Calculated properties

r2SCAN+rVV10 run on hydroxylated α-cristobalite SiO2(101) (single silanols, 4.9 OH/nm²), band of the C-C stretch of CH3 bonded to C (one mode per cell) at the reacting site after the step O-SiMe3* + ZnEt2 → O-ZnEt* + SiMe3Et (earlier: SiMe3(NMe2) binds at O-H and loses NMe2 as HNMe2), 1.6 nm² surface cell (remark: the product may have lower forms) finished: average bond length for the stretching mode = 1.534 angstrom, bond-parallel Cartesian force constant k_∥ between the two bonded atoms = 17.6 eV/Å², portion of the band attributable to the stated motion = 69 %
DFT-r2SCAN run on antipolar orthorhombic (Pbca) Hf0.5Zr0.5O2 with Be on 3.12% of the cation sites and compensating vacancies on 1.56% of the O sites, clamped to the polar phase's (111) plane at -2% biaxial strain, in its own lowest orientation, one quasi-random Zr16Hf15BeO63 cell (remark: not checked against measurements) finished: short lattice constant of the pseudocubic cell = 4.999 angstrom, b_pc (a_pc ≤ b_pc ≤ c_pc) = 5.065 angstrom, longest cell edge in the pseudocubic setting = 5.216 angstrom
optB88-vdW//rev-vdW-DF2 run on the reaction HCHO* → HCO* + H* on Mo(110) precovered with 10.7 F per nm², 1.12 nm² cell (remark: the same calculation in rev-vdW-DF2 missed its lab check on clean surfaces' barriers; the layer has a lower arrangement that the search missed; the layer rearranges into a higher form than its reference, and a lower one may exist) finished: difference in gas-referenced transition-state energy between the covered and clean surfaces (covered − clean) = 0.41 eV
DFT-r2SCAN run on wurtzite BeO, Li–vacancy pair moving on the Be sublattice, path: the lowest for long-range travel within one plane, charge -3 (remark: the pair may not be bound; a rival form or path lies close; not checked against measurements) finished: pressure derivative of the migration barrier, dE_m/dP = -0.5 Å^3, ∂E_m/∂ε_biax in the (001) plane, tensile strain positive = -5 meV/%, minimum strain derivative of the migration barrier over orientations, uniaxial stress along [100] (tensile strain positive) = -59 meV/%, largest (most positive) strain coefficient of the migration energy among orientations, under uniaxial tension along [100] = 61 meV/%
r2SCAN+rVV10 run on 2-atom Sn cluster on the clean TiSi2 (C54) (001) surface, most stable configuration found, no reaction with the surface (remark: this method missed its lab check; the thin slab distorts; the surface is metastable, as it has a lower form) finished: E_b = [n E_adatom/slab − E_cluster/slab − (n − 1) E_slab]/n = -0.08 eV, E_detach (one atom to an isolated adatom) = -0.15 eV, binding energy per atom relative to free atoms (positive = bound) = 4.03 eV
RPBE run on Mg diffusion along the coincidence interface of Cu(111) with Ru(0001), near-coincidence match 13:12, rotated through 16.1°, Ru layer strained in plane by -2.7% and -2.7% (remark: the same calculation in r2SCAN missed its lab check; an idealized interface) finished: segregation energy, E_seg, with respect to the most stable bulk site in Cu (negative for attraction) = -0.24 eV
PBE0-D3(BJ)//ωB97X-D3(BJ) run on reactant complex of the gas-phase abstraction Cu(Me-amd) + NH2 → Cu(CH3NC(CH3)NCH2) + NH3, doublet; Me-amd: N,N'-dimethylacetamidinate (remark: not checked against measurements) finished: H(298 K) − ΣH(free reactants, 298 K) = -242.7 kJ/mol
rev-vdW-DF2 run on bare Ru(0001), band of the antisymmetric W-F stretch of F bonded to W (one mode per cell) at the reacting site after the step WF5* → WF4* + F* (earlier: WF6 dissociates at its bond to F), 1.0 nm² cell (remark: the product may have lower forms) finished: average bond length for the stretching mode = 1.860 angstrom
RPBE//rev-vdW-DF2 run on CH3CH(CH3)NC(CH2)NC(CH3)CH3* → CH3CH(CH3)NC(CH2)NC(CH2)CH3* + H* on Al/Cu-terminated η2-CuAl(001) (axes b < c < a) (remark: the barrier may be far too high, as the path may not begin at the reactant's lowest pose) finished: activation energy (E_a) relative to the adsorbed reactant state = 0.78 eV
r2SCAN ΔSCF run on glassy InGaZnO4, metal with a share of the trapped electrons at an O vacancy holding one H (charge -1; with two electrons trapped on metals) (remark: not checked against measurements; a learned potential made the glass; some sites may ionize in a larger cell; some sites aren't minima in HSE06; some sites include a lasting rearrangement of the glass; most sites are probably less stable than at charge +1) finished: Ga 2p XPS BE shift variability between sites where the probed atom is Ga (1 SD, n = 36) = 0.27 eV
binary-encounter-Bethe (BEB) theory on G0W0 levels//ωB97X-D3(BJ) run on gaseous Fe(CO)4(NMe3), name: tetracarbonyl(trimethylamine)iron (remark: not checked against measurements) finished: total EI cross section (8 eV) = 0.136 Å², total EI cross section (10 eV) = 0.743 Å², total EI cross section (12 eV) = 1.44 Å², total EI cross section (15 eV) = 2.82 Å², total EI cross section (20 eV) = 7.92 Å², total EI cross section (30 eV) = 16.5 Å²
RPBE on r2SCAN+rVV10 geometries run on a shorted capacitor of polar (Pca21) Hf0.5Zr0.5O2 (001) between O-ended IrO2(100) electrodes, 8 cation planes thick, ordered alloy, rutile IrO2 strained to fit the film, abrupt single-domain model, polarization counted from cubic fluorite, with 1 O added for each outermost cation at its top interface, polarized toward the top interface (remark: not checked against measurements; carriers spilled into the film in r2SCAN+rVV10, so barriers and fields reflect a pinned band edge, not the interface; the reference film became distorted at an interface) finished: n-type Schottky barrier shift at the top interface with respect to the stoichiometric case = 3.09 eV
r2SCAN ΔSCF run on 4H-SiC in P63mc, B-for-C substitution complexed with the F interstitial (B_{C}–F_{i}), 4H polytype, charge +2, on the C site with 4 Si at 1.89 Å, atom: F with 1 B at 1.41 Å and 1 Si at 1.85 Å, part of the defect (remark: such values missed their lab check, which had only other elements) finished: F 1s core-level shift with respect to F_C in the +1 charge state = 1.62 eV, initial-state term of ΔE_B(F 1s) (reference: F on the C site, defect charge +1) = 1.61 eV, final-state component of the F 1s CLS (vs. F_C with q = +1) = 0.01 eV
DFT-HSE06 run on wurtzite AlN in P63mc, O on N's site next to Ti on Al's site, charge 0, spin 1, about Cs symmetry, nucleus: Al with 3 N at 1.85 to 1.88 Å and 1 O at 1.86 Å, 3.18 Å from the atom with the most spin, mean of 2 alike finished: e²qQ/h of ²⁷Al = 9.62 MHz, asymmetry parameter η = 0.42, Voronoi spin population of the atom = 0.007 electrons, integrated s spin density inside the atomic PAW sphere = 0.001 electrons, PAW-sphere p spin population of the atom = 0.001 electrons, atomic d spin population ρ_d (PAW sphere) = 0.001 electrons
HSE06 on r2SCAN geometries run on a-InGaO (In:Ga = 2:1), O atom (bonded to 2 In and 1 Ga; 3.78 Å from the defect) at an O vacancy (charge 0; the missing O was bonded to 2 In and 1 Ga; nearest metals In at 1.7 Å, Ga at 1.9 Å, In at 2.4 Å, In at 3.4 Å and In at 3.4 Å) (remark: such values missed their lab check; a learned potential made the glass; it may ionize in a larger cell) finished: nuclear quadrupole coupling constant C_Q of ¹⁷O = 3.81 MHz
r2SCAN molecular dynamics run on silicon (100) (clean p(2×2) asymmetric-dimer starting surface, HBr uptake 0.8 nm⁻²), recoil ejection of H from the surface, individual trajectory of hydrogen recoiling perpendicularly outward from 0.63 Å below the slab's highest atom, initial kinetic energy 3.687 eV, 1 H–Si bond to the surface, 0 K, 1.18 nm² cell finished: kinetic energy of H along the surface normal at t = 2.14 fs = 2.58 eV, kinetic energy of H along the surface normal at t = 4.96 fs = 1.16 eV, kinetic energy of H along the surface normal at t = 9.22 fs = 0.50 eV, kinetic energy of H along the surface normal at t = 15.28 fs = 0.25 eV